Computed values

Task: estimate the DFT (PBEsol) result for a neutral vacancy on the aluminum sublattice (V$_\text{Al}$) (site 4 of 8) in Ti$_3$TaAl$_8$ in Imm2, no. 44 (24-atom simulation cell).
Answer: mean outward displacement of first-shell atoms from the defect site -0.042 Å and largest displacement magnitude among host-lattice atoms 0.094 Å

Task: estimate the r2SCAN meta-GGA result for a neutral silver vacancy (V$_\text{Ag}$) (site 2 of 2) in elemental silver in C2/m, no. 12 (27-atom simulation cell).
Answer: mean outward displacement of first-shell atoms from the defect site -0.032 Å and largest displacement magnitude among host-lattice atoms 0.039 Å